Calculated properties

formula; case; method; Wiberg bond order from calcium to the ligand's carbonyl O; WBO(Ca–OH); lowest Ca–H2O bond order (Wiberg); largest Ca–water Wiberg bond order
aqueous-phase [Ca(C5H7O2)(OH)(H2O)3]; "distorted octahedral, singlet, ligand bound by 2 carbonyl O; ligand, in any protonation state: acetylacetonate"; ωB97M-V/SMD//B3LYP-D4 with no outer waters; 0.08; 0.10; 0.05; 0.06